Simulation summary

formula, space group, case, functional, remark, result
manganese tellurite, Pnma, "temperature: 300, mass of: Te, mass: 79.0", "Boltzmann equation in r2SCAN+U, with Te's mass set to 79", without scattering by spins, "directionally averaged κ_L at 300 K from the r2SCAN+U phonon BTE with one element's mass altered 2.52 W/(m·K); lattice thermal conductivity along the most conductive direction at 300 K from the Boltzmann transport equation (r2SCAN+U, atomic mass of one element changed) 2.83 W/(m·K); smallest principal value of the lattice thermal conductivity tensor at 300 K from the Boltzmann transport equation with r²SCAN+U and a modified mass for one element 2.29 W/(m·K); lattice thermal conductivity anisotropy ratio κ_max/κ_min at 300 K (BTE, r2SCAN+U, one element's mass changed) 1.23; average isotopically pure lattice thermal conductivity at 300 K (BTE, r2SCAN+U, atomic mass of one element modified) 2.53 W/(m·K); lattice thermal conductivity along the a axis at 300 K from the Boltzmann transport equation using r²SCAN+U, with the mass of one element altered 2.44 W/(m·K)"
K₂Sn₂S₅(110) slab, C2/c, -, r2SCAN+rVV10, -, γ_surf 0.29 J/m2
Fe₅B₆, Cmmm, -, r2SCAN, -, ΔH_f -0.19 eV per atom
Hf₂CuGe₄, Cmcm, -, r2SCAN, -, G 80 GPa; elastic modulus (E) 199 GPa